First-principles data

According to r2SCAN meta-GGA, an In atom (with a share of the trapped electrons; neighbours O at 2.10, 2.14, 2.16 and 2.55 Å; nearest metal Ga at 2.70 Å; 3.01 Å from the defect) at interstitial H (charge -1; as a hydroxyl; nearest metals Zn at 2.4 Å, Zn at 2.4 Å, Ga at 2.7 Å, In at 3.0 Å and Zn at 3.4 Å) in reduced-density amorphous InGaZnO4 (ρ = 5.24 g cm⁻³) (remark: a learned potential made the glass; metals trap two of the electrons, and in HSE06 such forms are almost never as stable as charge +1; includes a lasting rearrangement of the glass) has a defect-induced increase in the s-electron population of the atom's sphere of 0.14.